Calculated properties

| formula | space group | case | theory | remark | result |
|---|---|---|---|---|---|
| orthorhombic AgCu$_{6}$ (110) | Immm | film thickness 8.4 Å | r²SCAN | - | mean distance to the nearest neighbour 2.509 Å; distance between the film's outermost nuclei 6.690 Å; shortest distance between two atoms 2.480 Å |
| hexagonal YSeF (11$\bar{2}$0) | P6$_{3}$/mmc | film thickness 3.9 Å | r2SCAN+SOC | - | surface energy 0.38 J/m2 |
| tetragonal LaBi$_{3}$ (100) | I4/mmm | film thickness 11.8 Å | LDA (VWN) | doubtful: it includes the strain energy of another functional's geometry | surface energy 0.76 J/m2 |
| tetragonal Ir$_{3}$Co (100) | I4/mmm | film thickness 3.7 Å | r²SCAN | - | work function 5.26 eV |
| orthorhombic Y$_{2}$Mn$_{3}$FeGe$_{4}$ | C222 | - | SevenNet-0 (machine-learned potential) | - | shear modulus (Hill average) 28.41 GPa; Young's modulus (Hill average) 77.64 GPa; highest zone-centre vibration of the computed cell 270.9 cm⁻¹; energy of mixing from YMn2Ge2 and YFe2Ge2 in the I4/mmm structure 4.936 meV/atom; Poisson's ratio (Hill average) 0.366; longitudinal speed of sound in a polycrystal 4.450 km/s |
| orthorhombic Hf$_{6}$Re$_{2}$WPt$_{3}$ | Cmmm | - | r²SCAN | - | volume 17.8 Å³/atom |
| rhombohedral LaZr$_{4}$Se$_{8}$ | R$\bar{3}$m | S$_\text{Se}$ (3-fold site), substituted fraction x = 1/16 | SevenNet-0 (machine-learned potential) | - | substitution energy -0.27 eV |
| triclinic In$_{4}$GaBAs$_{6}$ | P1 | v$_\text{In}^{0}$ (site 3 of 4), 36-atom cell, chemical potentials of the pure elements | r2SCAN+D4 | doubtful: it includes the strain energy of another functional's geometry | formation energy 3.17 eV |